Simulation summary

Q: What does r2SCAN on HSE06 geometries give for Ge on C's site next to O on C's site in C (Fd-3m) (charge -1, spin 1/2, about C1 symmetry, nucleus: C with 3 C at 1.47 to 1.55 Å and 1 Ge at 2.24 Å, 2.94 Å from the atom with the most spin) (remark: in a test radical the isotropic part was over 25% off the all-electron value)?
A: The ¹³C isotropic hyperfine parameter a_iso is 32.7 MHz and the ¹³C anisotropic hyperfine parameter b (A∥ = a + 2b) is 5.27 MHz.